Simulation summary

## Na$_{2}$CdF$_{4}$ in Pbam
r²SCAN+rVV10 results
mean atomic volume: 13.2 Å3/atom

## Ba$_{7}$W$_{16}$AsO$_{48}$ in P1
r²SCAN+U results
mean atomic volume: 15.5 Å3/atom

## PbTiO$_{4}$ in I4$_{1}$/a
r²SCAN+rVV10 results
mean atomic volume: 11.4 Å3/atom

## Ca$_{3}$Hg$_{2}$ in P4/mbm
r²SCAN+rVV10 results
mean atomic volume: 29.6 Å3/atom